Simulation summary

The reaction O-H* + O-Mg(OH)* → (O)2Mg* + H2O (condensation; following O-H* + MgCp2 → O-Mg(C5H5)* + CpH and then O-Mg(C5H5)* + H2O → O-Mg(OH)* + CpH; the grafted Mg is bonded to one O and two OH of the surface) on hydroxylated α-Al₂O₃(0001) surface with 15.3 nm⁻² of bridging OH (1.37 nm² supercell) was studied in r2SCAN+rVV10, where its TS bond length of the new H-O bond equals 1.14 Å, its TS bond length of the scissile O-H bond equals 1.33 Å, its TS bond length of the scissile Mg-O bond equals 2.02 Å and its transition-state ν_imag (lower bound) equals 377 cm⁻¹.
The reaction La-O-H* + Ti(OMe)4 → La-O-Ti(OMe)3* + MeOH (next cycle's ligand exchange; following O-H* + LaCp3 → O-La(C5H5)2* + CpH and then O-La(C5H5)2* + H2O → O-La(C5H5)(OH)* + CpH and then O-La(C5H5)(OH)* + H2O → O-La(OH)2* + CpH; the grafted La is bonded to two O and two OH of the surface) on α-cristobalite SiO₂(101) at a hydroxyl coverage of 4.9 nm⁻² (one OH per silanol Si) (1.63 nm² supercell) was studied in r2SCAN+rVV10 (remark: the starting surface has a lower form), where its TS bond length of the new H-O bond equals 1.20 Å, its TS bond length of the new Ti-O bond equals 1.87 Å, its TS bond length of the scissile O-H bond equals 1.22 Å, its TS bond length of the scissile Ti-O bond equals 2.18 Å and its transition-state ν_imag (lower bound) equals 913 cm⁻¹.